First-principles data

crystal, space group, theory, result
SnAu5Ca2, "I4mm, no. 107", r²SCAN, "Drude plasma frequency 5.15 eV; Fermi velocity v_F (rms) 7.49 ×10⁵ m/s; ρ_0λ product 15.1 ×10⁻¹⁶ Ω m²; ħω_p,min 4.08 eV; ω_p,max 5.61 eV; ρλ product along the best axis 13.1 ×10⁻¹⁶ Ω m²"
Co6Al19, C2/m, r²SCAN, "Drude plasma frequency 2.54 eV; Fermi velocity v_F (rms) 3.59 ×10⁵ m/s; ρ_0λ product 29.5 ×10⁻¹⁶ Ω m²; ħω_p,min 1.95 eV; ω_p,max 3.28 eV; ρλ product along the best axis 19.1 ×10⁻¹⁶ Ω m²"
Pd2CoHf, "P4/mmm, no. 123", r²SCAN, "Drude plasma frequency 2.80 eV; Fermi velocity v_F (rms) 3.61 ×10⁵ m/s; ρ_0λ product 28.3 ×10⁻¹⁶ Ω m²; ħω_p,min 2.28 eV; ω_p,max 3.02 eV; ρλ product along the best axis 22.4 ×10⁻¹⁶ Ω m²"
RhNi2Sc3, "P4/mmm, no. 123", r²SCAN, "Drude plasma frequency 5.31 eV; Fermi velocity v_F (rms) 5.73 ×10⁵ m/s; ρ_0λ product 10.4 ×10⁻¹⁶ Ω m²; ħω_p,min 4.80 eV; ω_p,max 6.20 eV; ρλ product along the best axis 8.27 ×10⁻¹⁶ Ω m²"
SbTe, Imm2, r2SCAN+rVV10, "Drude plasma frequency 0.69 eV; Fermi velocity v_F (rms) 4.64 ×10⁵ m/s; ρ_0λ product 519 ×10⁻¹⁶ Ω m²; ħω_p,min 0.17 eV; ω_p,max 0.88 eV; ρλ product along the best axis 326 ×10⁻¹⁶ Ω m²"
InPd2Sm2, "P4/mbm, no. 127", r²SCAN, "Drude plasma frequency 3.69 eV; Fermi velocity v_F (rms) 4.62 ×10⁵ m/s; ρ_0λ product 18.5 ×10⁻¹⁶ Ω m²; ħω_p,min 3.47 eV; ω_p,max 4.11 eV; ρλ product along the best axis 15.7 ×10⁻¹⁶ Ω m²"
Zr2Co5ZnB2, P4/mbm, r²SCAN, "Drude plasma frequency 2.38 eV; Fermi velocity v_F (rms) 3.28 ×10⁵ m/s; ρ_0λ product 32.3 ×10⁻¹⁶ Ω m²; ħω_p,min 1.09 eV; ω_p,max 3.82 eV; ρλ product along the best axis 13.5 ×10⁻¹⁶ Ω m²"
OsLuB4, "Pbam, no. 55", r²SCAN, "Drude plasma frequency 3.03 eV; Fermi velocity v_F (rms) 4.96 ×10⁵ m/s; ρ_0λ product 28.5 ×10⁻¹⁶ Ω m²; ħω_p,min 2.76 eV; ω_p,max 3.19 eV; ρλ product along the best axis 25.3 ×10⁻¹⁶ Ω m²"
primitive tetragonal Rh4YB4, -, r²SCAN, "Drude plasma frequency 3.74 eV; Fermi velocity v_F (rms) 3.62 ×10⁵ m/s; ρ_0λ product 13.9 ×10⁻¹⁶ Ω m²; ħω_p,min 3.17 eV; ω_p,max 4.00 eV; ρλ product along the best axis 12.7 ×10⁻¹⁶ Ω m²"
In6ScLa, "P4/mmm, no. 123", r²SCAN, "Drude plasma frequency 5.37 eV; Fermi velocity v_F (rms) 7.31 ×10⁵ m/s; ρ_0λ product 13.7 ×10⁻¹⁶ Ω m²; ħω_p,min 5.35 eV; ω_p,max 5.41 eV; ρλ product along the best axis 13.2 ×10⁻¹⁶ Ω m²"
AlMgSr, "Imm2, no. 44", r²SCAN, "Drude plasma frequency 3.11 eV; Fermi velocity v_F (rms) 4.93 ×10⁵ m/s; ρ_0λ product 26.5 ×10⁻¹⁶ Ω m²; ħω_p,min 2.65 eV; ω_p,max 3.63 eV; ρλ product along the best axis 21.6 ×10⁻¹⁶ Ω m²"
Sn2AuPdLa, "P21/m, no. 11", r²SCAN, "Drude plasma frequency 4.16 eV; Fermi velocity v_F (rms) 5.95 ×10⁵ m/s; ρ_0λ product 17.7 ×10⁻¹⁶ Ω m²; ħω_p,min 3.54 eV; ω_p,max 4.58 eV; ρλ product along the best axis 14.7 ×10⁻¹⁶ Ω m²"
Mn2As (dimanganese arsenide), "Pnma, no. 62", r²SCAN, "Drude plasma frequency 1.70 eV; Fermi velocity v_F (rms) 2.44 ×10⁵ m/s; ρ_0λ product 44.7 ×10⁻¹⁶ Ω m²; ħω_p,min 1.43 eV; ω_p,max 2.01 eV; ρλ product along the best axis 32.7 ×10⁻¹⁶ Ω m²"
LaGeSi, Immm, r²SCAN, "Drude plasma frequency 4.74 eV; Fermi velocity v_F (rms) 6.51 ×10⁵ m/s; ρ_0λ product 15.4 ×10⁻¹⁶ Ω m²; ħω_p,min 3.21 eV; ω_p,max 6.03 eV; ρλ product along the best axis 10.5 ×10⁻¹⁶ Ω m²"
AlFeMnTa, "F-43m, no. 216", r²SCAN, Drude plasma frequency 3.29 eV; Fermi velocity v_F (rms) 4.00 ×10⁵ m/s; ρ_0λ product 19.7 ×10⁻¹⁶ Ω m²; current spin polarisation P 71 %
AuMg3, "P63/mmc, no. 194", r²SCAN, "Drude plasma frequency 5.69 eV; Fermi velocity v_F (rms) 9.55 ×10⁵ m/s; ρ_0λ product 15.0 ×10⁻¹⁶ Ω m²; ħω_p,min 4.61 eV; ω_p,max 6.17 eV; ρλ product along the best axis 13.2 ×10⁻¹⁶ Ω m²"
CuNi2Mn, "I-4m2, no. 119", r²SCAN, "Drude plasma frequency 3.77 eV; Fermi velocity v_F (rms) 2.70 ×10⁵ m/s; ρ_0λ product 11.9 ×10⁻¹⁶ Ω m²; ħω_p,min 2.97 eV; ω_p,max 4.11 eV; ρλ product along the best axis 10.7 ×10⁻¹⁶ Ω m²"
NbTi4B6, "Cmmm, no. 65", r²SCAN, "Drude plasma frequency 3.71 eV; Fermi velocity v_F (rms) 3.51 ×10⁵ m/s; ρ_0λ product 13.6 ×10⁻¹⁶ Ω m²; ħω_p,min 2.65 eV; ω_p,max 4.97 eV; ρλ product along the best axis 7.81 ×10⁻¹⁶ Ω m²"
FeCuO, "P4/nmm, no. 129", r²SCAN, "Drude plasma frequency 0.82 eV; Fermi velocity v_F (rms) 1.75 ×10⁵ m/s; ρ_0λ product 160 ×10⁻¹⁶ Ω m²; ħω_p,min 0.68 eV; ω_p,max 1.03 eV; ρλ product along the best axis 150 ×10⁻¹⁶ Ω m²"
Ga6PtRh5, "Immm, no. 71", r²SCAN, "Drude plasma frequency 5.71 eV; Fermi velocity v_F (rms) 7.82 ×10⁵ m/s; ρ_0λ product 12.4 ×10⁻¹⁶ Ω m²; ħω_p,min 4.60 eV; ω_p,max 7.37 eV; ρλ product along the best axis 7.31 ×10⁻¹⁶ Ω m²"
CrWB2, "Amm2, no. 38", r²SCAN, "Drude plasma frequency 3.57 eV; Fermi velocity v_F (rms) 2.99 ×10⁵ m/s; ρ_0λ product 12.8 ×10⁻¹⁶ Ω m²; ħω_p,min 3.28 eV; ω_p,max 3.80 eV; ρλ product along the best axis 11.3 ×10⁻¹⁶ Ω m²"
Cu4CaP2, "P42/mnm, no. 136", r²SCAN, "Drude plasma frequency 3.04 eV; Fermi velocity v_F (rms) 5.52 ×10⁵ m/s; ρ_0λ product 31.0 ×10⁻¹⁶ Ω m²; ħω_p,min 2.47 eV; ω_p,max 3.94 eV; ρλ product along the best axis 18.9 ×10⁻¹⁶ Ω m²"
In4PdBa, "Cmcm, no. 63", r²SCAN, "Drude plasma frequency 4.54 eV; Fermi velocity v_F (rms) 7.31 ×10⁵ m/s; ρ_0λ product 18.6 ×10⁻¹⁶ Ω m²; ħω_p,min 3.57 eV; ω_p,max 5.63 eV; ρλ product along the best axis 12.3 ×10⁻¹⁶ Ω m²"
Bi2Sr4N, "Cmmm, no. 65", r2SCAN+rVV10, "Drude plasma frequency 2.22 eV; Fermi velocity v_F (rms) 3.27 ×10⁵ m/s; ρ_0λ product 36.4 ×10⁻¹⁶ Ω m²; ħω_p,min 1.59 eV; ω_p,max 2.74 eV; ρλ product along the best axis 27.2 ×10⁻¹⁶ Ω m²"